{"formula": "charge-compensated Al/Ce co-doped polar orthorhombic HfO2 (Pca2_1) with Al on 12.5% and Ce on 6.25% of cation sites and vacancies on 3.12% of O sites", "case": "fully relaxed Hf26Al4Ce2O62 supercell, one special quasi-random structure", "xc": "r2SCAN+rVV10", "remark": "not checked against measurements", "lattice constant a [Å]": 5.236, "lattice constant b [Å]": 4.974, "lattice constant c [Å]": 5.051}